Simulation summary

Formula & System & Theory & Remark & Result \\
\hline
hydroxylated wurtzite ZnO(0001) with 5.6 nm⁻² bridging OH, dosed to an adsorbed HCl coverage of 7.4 nm⁻² & 1.08 nm² slab cell & r2SCAN+rVV10 & a rebuilt layer, which a real surface needn't reach; from a provisional projection; the polar slab has an unscreened field & initial mean ICOHP of the O–Zn back bonds that survive modification, for surface O that ends up lifted and bonded to 1 added H -2.05 eV; bond-averaged ICOHP after modification between a lifted surface O bound to 1 added H and the Zn neighbours to which it is still back-bonded -2.06 eV \\
HF/a-InGaZnO$_4$ (coverage 7.7 nm⁻², clean starting surface) & 1.16 nm² slab cell & r2SCAN+rVV10 & a rebuilt layer, which a real surface needn't reach; from a provisional projection; one patch of a glass that a learned potential made & initial mean ICOHP of the O–Zn back bonds that survive modification, for surface O that ends up lifted and bonded to 2 added H -2.26 eV; bond-averaged ICOHP after modification between a lifted surface O bound to 2 added H and the Zn neighbours to which it is still back-bonded -1.50 eV \\